crystal	space group	system	method	remark	substitutional energy [eV]
NbTa2Si3C6	P3m1	substitutional Ge on the C site (site 6 of 6), 1 of 24 replaced	PET-OMAD-S (machine-learned potential)	-	2.26
Ca2RuIr3Si4	P-4m2	La substituting for Ca, 1 in 8	PBEsol	-	-0.71
InAl5N5As	P3m1	Pb substituting for In, 1 in 4	PET-MAD-S 1.6 (machine-learned potential)	-	1.98
Y4InSnC2	P-6m2	Pb substituting for In, 1 in 4	r2SCAN	doubtful	-0.68
RhLiCs2Cl6	P-3m1	substitutional S on the Cl site, 1 of 18 replaced	MACE-MPA-0+D3(BJ) (machine-learned potential)	-	1.99
Pd3Ge	I4/mcm	substitutional Ag on the Pd site (13-fold site), 1 of 24 replaced	PET-OMat-S (machine-learned potential)	-	0.71
Ga3InPSb3	R3m	substitutional Ge on the Ga site, 1 of 12 replaced	PET-OMat-S (machine-learned potential)	-	0.75
rutile VO2	P42/mnm	Pb substituting for V, 1 in 8	r2SCAN	-	5.58